Formula; Case; Method; Remark; Result
gaseous CH3NHCHCH2; 10 Pa in 100 Pa of N2; unimolecular rate theory on CCSD(T)//PBE0-D3(BJ); "the same calculation in ωB97M-V missed its lab check on main-group rates; faster routes may be missing"; "log10 of an upper bound on the total one-step unimolecular decomposition rate in s⁻¹ (100 °C) -22.7; log10 of an upper bound on the total one-step unimolecular decomposition rate in s⁻¹ (200 °C) -14.1; log10 of an upper bound on the total one-step unimolecular decomposition rate in s⁻¹ (300 °C) -8.5; log10 of an upper bound on the total one-step unimolecular decomposition rate in s⁻¹ (400 °C) -4.6; temperature at which an upper bound on the total one-step unimolecular decomposition rate reaches 0.01 s⁻¹ 495 °C"
RhCl(PF3)2(a) → Rh(PF3)2(a) + Cl(a) on the Rh(111) facet; -; optB88-vdW//rev-vdW-DF2; "the same calculation in rev-vdW-DF2 missed its lab check; it probably has a faster way to split"; "activation barrier from the adsorbed reactant 0.06 eV; energy of the transition state relative to the gas-phase reactant -3.34 eV"
Cu2O(100) with 5.6 bridging OH per 100 Å² (model for the native oxide on copper); "tricarbonyl(trimethylenemethane)ruthenium adsorbed on a full inhibitor layer of (dimethylamino)trimethylsilane (bound by SiMe3(NMe2) + H* → SiC3H9* + C2H7N; 2.8 per nm²), less one molecule per cell,, supercell area of 1.43 nm²"; transition-state theory on r2SCAN+rVV10; "not checked against measurements; with estimated vibrations"; "Arrhenius activation energy of molecular desorption (250 °C) 0.66 eV; log10 of the prefactor of molecular desorption in s⁻¹ (250 °C) 17.6; log10 of the rate constant of molecular desorption in s⁻¹ (150 °C) 9.7; log10 of the rate constant of molecular desorption in s⁻¹ (250 °C) 11.2; log10 of the rate constant of molecular desorption in s⁻¹ (350 °C) 12.2"
the reaction MoO(NH3)Cl3* → MoO(NH2)Cl3* + H* on Mo/N-terminated β-Mo2N(001); -; rev-vdW-DF2; -; "N-H distance in the transition state (breaking bond) 1.39 Å; magnitude of the transition state's imaginary frequency (rigid slab) 1182 cm-1; net Bader charge on the adsorbate in the transition state -1.32 e; zero-point correction to the forward barrier -0.17 eV"